- BeZn3TeS3 in R3m: r2SCAN0 threshold energy for strong absorption (10 per micrometer) 5.029 eV, reflectance at 589 nm 16.15 %, refractive index at a wavelength of 589 nm 2.344, imaginary refractive index (589 nm) 0.000, refractive index at a wavelength of 193 nm 3.394, imaginary refractive index (193 nm) 1.006